Calculated properties

| formula | system | functional | remark | shortest Co–Si bond length between adsorbate and surface [Å] | shortest adsorbate-surface Co-Co bond length [Å] | shortest C–Si bond length between adsorbate and surface [Å] | shortest C–Co bond length between adsorbate and surface [Å] | shortest O–Si bond length between adsorbate and surface [Å] | max. Co-C bond length (adsorbate) [Å] |
|---|---|---|---|---|---|---|---|---|---|
| Co(CH₂CHCH₂)(CO)₃ on CH₃-covered, Si-terminated CoSi₂(111) (CH₃ coverage 5.4 nm⁻²) | 1.49 nm² cell | rev-vdW-DF2 | the surface itself rearranges | 2.67 | 2.70 | 1.91 | 1.82 | 1.80 | 2.18 |